DFT results

* tetragonal Y$_{4}$AsSe$_{3}$ (space group I4/mmm), S atom occupying a Se lattice site (SSe) (site 1 of 2), 1 in 12: DFT (r2SCAN) density of states N(E) averaged over approximately E$_{F}$ ± 0.4 eV 0.407 states/eV per atom
* tetragonal Zr$_{4}$NiP (space group P4/mcc): HSEsol density of states N(E) averaged over approximately E$_{F}$ ± 0.4 eV 0.634 states/eV per atom
* tetragonal ordered Mg$_{0.5}$Zn$_{1.5}$LaIn$_{2}$ (space group P-4m2): r²SCAN+D3(BJ)-ATM density of states N(E) averaged over approximately E$_{F}$ ± 0.4 eV 0.324 states/eV per atom
* Y4Au3Al (space group Pmm2), neutral Y vacancy (next to 4 Al and 3 Au), 32-atom cell: r²SCAN+SOC density of states N(E) averaged over approximately E$_{F}$ ± 0.4 eV 0.709 states/eV per atom
* cubic Sc$_{3}$SiC (space group Pm-3m), neutral C monovacancy (VC), 35-atom cell: DFT-PBEsol density of states N(E) averaged over approximately E$_{F}$ ± 0.4 eV 0.583 states/eV per atom
* orthorhombic MnB (space group Cmcm): r²SCAN+rVV10 density of states N(E) averaged over approximately E$_{F}$ ± 0.4 eV 0.349 states/eV per atom, spin polarization near the Fermi level 8.14 %, max. atomic spin moment m$_{s}$ 2.216 Bohr magnetons
* Cu3AsS4 (space group P-43m), Fe substituting for As, 1 in 4: r²SCAN+rVV10 density of states N(E) averaged over approximately E$_{F}$ ± 0.4 eV 0.427 states/eV per atom, spin polarization near the Fermi level 10.91 %, total magnetic moment per cell 3.375 Bohr magnetons, max. atomic spin moment m$_{s}$ 3.410 Bohr magnetons
* tetragonal ordered Ba$_{0.5}$Ca$_{0.5}$RhGe (space group P4mm), neutral Rh monovacancy (VRh), 24-atom cell: DFT-PBEsol density of states N(E) averaged over approximately E$_{F}$ ± 0.4 eV 0.602 states/eV per atom
* tetragonal Mn$_{2}$FeSi (space group I4/mmm): DFT (r2SCAN) density of states N(E) averaged over approximately E$_{F}$ ± 0.4 eV 0.753 states/eV per atom, spin polarization near the Fermi level -11.18 %, max. atomic spin moment m$_{s}$ 3.176 Bohr magnetons
* hexagonal Zr$_{2}$S (space group P6$_{3}$/mmc), Hf atom occupying a Zr lattice site (HfZr), 1 in 16: r²SCAN+SOC density of states N(E) averaged over approximately E$_{F}$ ± 0.4 eV 0.471 states/eV per atom
* trigonal NbW$_{3}$S$_{7}$Te (space group P3m1): DFT (LDA) density of states N(E) averaged over approximately E$_{F}$ ± 0.4 eV 0.219 states/eV per atom
* D0c Pt$_{3}$Al: TM density of states N(E) averaged over approximately E$_{F}$ ± 0.4 eV 0.506 states/eV per atom